PbLa$_{2}$Nb$_{2}$O$_{9}$ (I4/mmm, No. 139) was studied in GGA-PBEsol, where its directionally averaged hole effective mass (harmonic mean) equals 0.969 m0.
Within HSE06+D3(BJ), C$_{11}$H$_{17}$NO$_{3}$ (P1, No. 1) (+1.5% axial strain along [001] at fixed cross-section) (remark: doubtful) is found to have a directionally averaged hole effective mass (harmonic mean) of 6.230 m0.
r-BN (R3m) (at 3 GPa) was studied in non-SCC DFTB+LJ (tight binding) (remark: doubtful), where its directionally averaged hole effective mass (harmonic mean) equals 0.944 m0.
C$_{10}$H$_{10}$Ru (Pnma, No. 62) (under +4.5% shear between [100] and [001]) was studied in TASK (remark: doubtful), where its directionally averaged hole effective mass (harmonic mean) equals 6.913 m0.
Within AK13, PSeF$_{3}$ (Pmn2$_{1}$, No. 31) (8 GPa) is found to have a directionally averaged hole effective mass (harmonic mean) of 1.461 m0.
Within LAK, Al7As4Sb3 (R3) is found to have a directionally averaged hole effective mass (harmonic mean) of 0.265 m0.
Within r²SCAN, BaLa$_{2}$MgS$_{5}$ (I4/mcm, No. 140) (-2% axial strain in the [110] direction) is found to have a directionally averaged hole effective mass (harmonic mean) of 0.759 m0, a strain energy per atom of 2.931 meV/atom and a σ (uniaxial, tension positive) of -1.850 GPa.
Within r²SCAN, Cd$_{6}$S$_{2}$SeTe$_{3}$ (Cm, No. 8) ((001) in-plane biaxial strain of +1%) is found to have a directionally averaged hole effective mass (harmonic mean) of 0.242 m0, a strain energy per atom of 0.872 meV/atom and a direction-averaged in-plane stress σ$_{ip}$ (positive for tension) of 0.537 GPa.
Pb3Nb2O8 (R-3m) (on the lattice of Ba3Nb2O8) was studied in DFT-LDA (remark: doubtful), where its directionally averaged hole effective mass (harmonic mean) equals 3.285 m0.
C$_{11}$H$_{8}$BrN$_{3}$O (P-1, No. 2) (4 GPa) was studied in r2SCAN+rVV10, where its directionally averaged hole effective mass (harmonic mean) equals 1.757 m0.
Pb$_{2}$AuCuS$_{2}$F$_{2}$ (P-4m2, No. 115) was studied in GGA-PBEsol, where its directionally averaged hole effective mass (harmonic mean) equals 0.633 m0.
Within mTASK, cotunnite hafnium oxide ((001) in-plane biaxial strain of -3%) (remark: doubtful) is found to have a directionally averaged hole effective mass (harmonic mean) of 0.959 m0.
Ag3PSe4 (Pmn21) (+0.8% biaxial strain in the (100) plane) was studied in r²SCAN, where its directionally averaged hole effective mass (harmonic mean) equals 0.957 m0, its strain energy per atom equals 0.657 meV/atom and its direction-averaged in-plane stress σ$_{ip}$ (positive for tension) equals 0.572 GPa.
Within HISS, C$_{34}$H$_{44}$ (P-1, No. 2) (0.5 GPa) (remark: doubtful) is found to have a directionally averaged hole effective mass (harmonic mean) of 6.588 m0.
AlGaTeSSe (Pc, No. 7) (under +3.38% shear between [100] and [010]) was studied in GLLB-SC, where its directionally averaged hole effective mass (harmonic mean) equals 0.559 m0.
Within GGA-PBEsol, BaCu$_{2}$O$_{4}$ (I4$_{1}$/a, No. 88) (remark: doubtful) is found to have a directionally averaged hole effective mass (harmonic mean) of 3.637 m0.